{"formula": "Ti2VGe2 (100)", "sg": "No. 127", "case": "6.5 Å film", "xc": "GGA-PBEsol", "magnetic moment per atom [μ_B/atom]": 0.40}
{"formula": "CeRuSn (001)", "sg": "No. 12", "case": "9.6 Å film", "xc": "r²SCAN", "surface energy γ [J/m2]": 1.19}